First-principles data

zirconium(IV) selenide, 2D sheet, uniaxially strained by +1.2% along a shortest lattice vector
functional: DFT (PBEsol)
remark: without LO-TO splitting
maximum zone-center phonon frequency (no LO-TO splitting): 254 cm-1

Mg2AsBr in #160, at a pressure of 2 GPa
functional: PET-OMAD-S (machine-learned potential)
remark: without LO-TO splitting
maximum zone-center phonon frequency (no LO-TO splitting): 343 cm-1

Ba2PVO6 in #123
functional: PET-OMat-S (machine-learned potential)
remark: without LO-TO splitting
maximum zone-center phonon frequency (no LO-TO splitting): 891 cm-1

Cr3NiAs4 in #164
functional: SevenNet-l3i5 (machine-learned potential)
remark: without LO-TO splitting
maximum zone-center phonon frequency (no LO-TO splitting): 244 cm-1

Sr2TiSnO6 in #87, uniaxial strain ε = +0.8% along [100]
functional: MACE-MPA-0 (machine-learned potential)
remark: without LO-TO splitting
maximum zone-center phonon frequency (no LO-TO splitting): 740 cm-1

MoWO6 in P4/mmm, +1% biaxial strain in the (001) plane
functional: r2SCAN meta-GGA
remark: without LO-TO splitting
maximum zone-center phonon frequency (no LO-TO splitting): 962 cm-1

CaHfMn4Si4 in #12
functional: PET-OMat-S (machine-learned potential)
remark: without LO-TO splitting
maximum zone-center phonon frequency (no LO-TO splitting): 443 cm-1

ordered Mg0.25Zn0.75S in #156, -0.75% (0001) biaxial strain
functional: PET-OMat-S (machine-learned potential)
remark: without LO-TO splitting
maximum zone-center phonon frequency (no LO-TO splitting): 385 cm-1